Simulation summary

a-InGaZnO4 (low density, 5.53 g/cc), O atom (neighbours Ga at 1.86 Å (which has 4 O), Zn at 2.03 Å (4 O), In at 2.14 Å (5 O), In at 2.38 Å (5 O); 2.5 Å from the defect) at interstitial H (charge -1; as H on metal; nearest metals In at 1.8 Å, In at 2.0 Å, In at 3.3 Å, Zn at 3.4 Å and Ga at 3.4 Å) by LAK on r²SCAN geometries (remark: such values missed their lab check; a learned potential made the glass; usually not the lowest form at this charge) → ¹⁷O quadrupolar coupling constant C_Q 3.61 MHz, quadrupole asymmetry parameter η 0.32
low quartz (O2Si), Fe-on-Si substitution, charge +1, spin 3/2, about C2 symmetry, nucleus: Fe with 4 O at 1.69 Å, part of the defect and with the most spin by DD-PBE0 on HSE06 geometries (remark: transition-metal guests' couplings missed their lab check; the orbital term is left out, and may be large) → isotropic ⁵⁷Fe hyperfine coupling constant A_iso -11.2 MHz, ⁵⁷Fe dipolar hyperfine parameter A_dip (A∥ = A_iso + 2A_dip) -2.68 MHz